Q: What does r2SCAN give for tantalum at the coincidence interface of rhodium (111) with silicon-terminated 3C-SiC(111) (1 solute per 0.75 nm², 4:3 surface unit cell match, twist angle 30°, SiC strain 0.7% and 0.7%) (remark: not checked against measurements; an idealized interface, with no sites tried inside the SiC)?
A: The segregation energy at the preferred site with respect to the substitutional position in bulk Rh (negative = exothermic) is -0.11 eV.

Task: estimate the r2SCAN result for Nb at the coincidence interface of Rh(111) with Al-terminated α-Al2O3(0001) (one solute atom per 0.75 nm², matched at 3:1 surface cells, rotated by 30°, Al2O3 strained by -2.2% and -2.2%) (remark: not checked against measurements; an idealized interface, with no sites tried inside the Al2O3; the cell's two interfaces act on each other across the thin layer; a lower structure may exist; the host has moments that may be an artifact).
Answer: segregation energy at the preferred site with respect to the substitutional position in bulk Rh (negative = exothermic) -0.33 eV

Q: What does rev-vdW-DF2 give for P at the coincidence interface between Rh(111) and bilayer graphene (1 solute per 0.81 nm², 13:16 surface-cell coincidence, twist 13.9°, graphene strain -1.6% and -1.6%) (remark: not checked against measurements; an idealized interface, with no sites tried inside the graphene)?
A: The segregation energy at the preferred site with respect to the substitutional position in bulk Rh (negative = exothermic) is -1.21 eV.

Q: What does r2SCAN give for Ag at the Σ7 (321)[-111] symmetric tilt grain boundary in fcc Rh (substituting for Rh 3.4 Å from the boundary plane, one solute atom per 0.81 nm²) (remark: this method missed its lab check)?
A: The dopant or impurity segregation energy, bulk Rh substitutional site as zero (negative if trapped) is -0.24 eV.

Q: What does r2SCAN give for interfacial Si at coincident Rh(111)/TiN(001) (substitutional at the Rh site under greatest compression, 1.00 nm² per solute, 16:11 supercell matching, rotation 4.3°, in-plane strain in TiN of 2.4% and -0.8%) (remark: not checked against measurements; an idealized interface, with no sites tried inside the TiN)?
A: The dopant or impurity segregation energy, bulk Rh substitutional site as zero (negative if trapped) is -0.10 eV.

Task: estimate the RPBE result for interfacial W in the Rh(111)/bcc-Ta(110) coincidence-lattice supercell (1 solute per 0.75 nm², 6:5 surface unit cell match, twist angle 19.5°, Ta strain -0.4% and -2.4%) (remark: not checked against measurements; an idealized interface, with no sites tried inside the Ta).
Answer: segregation energy at the preferred site with respect to the substitutional position in bulk Rh (negative = exothermic) 0.11 eV

Task: estimate the r2SCAN result for interfacial Zn in the Rh(111)/Ta-TaN(0001) coincidence interface (Ta-terminated TaN, WC structure type) (Rh replaced by a solute atom 3.3 Å from the interface, coverage one solute per 1.00 nm², 16 and 13 surface cells matched, relative rotation 13.9°, TaN strained 1.5% and 1.5%) (remark: not checked against measurements; an idealized interface, with no sites tried inside the TaN).
Answer: dopant or impurity segregation energy, bulk Rh substitutional site as zero (negative if trapped) -0.11 eV

Task: estimate the r2SCAN result for Ag at the Rh(111)/β-Si3N4(0001) coincidence interface (1 solute per 1.56 nm², 25:3 surface unit cell match, twist angle 30°, Si3N4 strain 2% and 2%) (remark: not checked against measurements; an idealized interface, with no sites tried inside the Si3N4).
Answer: segregation energy at the preferred site with respect to the substitutional position in bulk Rh (negative = exothermic) -1.00 eV

Q: What does r2SCAN give for palladium at the coincidence-lattice interface of rhodium (111) with the oxygen-terminated (0001) face of α-quartz SiO2 (1 solute per 0.81 nm², 13:4 surface unit cell match, twist angle 13.9°, SiO2 strain -1.5% and -1.5%) (remark: not checked against measurements; an idealized interface, with no sites tried inside the SiO2)?
A: The segregation energy at the preferred site with respect to the substitutional position in bulk Rh (negative = exothermic) is -0.53 eV.